DFT results

crystal & space group & system & functional & Seebeck coefficient with 10²⁰ electrons per cm³ at 300 K, with scattering in proportion to the density of states [μV/K] & Seebeck coefficient with 10²⁰ holes per cm³ at 300 K, with scattering in proportion to the density of states [μV/K] \\
\hline
HfAl4C4 & P-3m1 & temperature: 300, bands: hse06, doping: 20 & Boltzmann transport with scattering in proportion to the density of states (r2SCAN's bands fitted to HSE06's, with spin-orbit coupling) & -97 & 177 \\